| formula | symmetry | case | functional | calculated electronic band gap [eV] |
|---|---|---|---|---|
| tetragonal MnN | - | (001) biaxial strain, ε = +0.8% | DFT-HSE06 | 0.00 |
| Al₅InP₄As₂ | P3m1, trigonal | - | DFT-HSE06 | 1.27 |
| YRhPb | P4/nmm | - | SCAN+rVV10 | 0.00 |
| ZrOsIrAl | F-43m | - | B3LYP | 1.28 |